compound & symmetry & system & method & result \\
\hline
tetragonal CdSeTeZn & P-4m2, tetragonal & superlattice with a 4 + 4 repeat & Stillinger-Weber (force field) & volume per atom 28.0 Å^3/atom \\
orthorhombic Ge2HfTi & Pmma, orthorhombic & - & PBEsol & density of electronic states g(E) within roughly 0.4 eV on either side of the Fermi level 0.539 states/eV per atom \\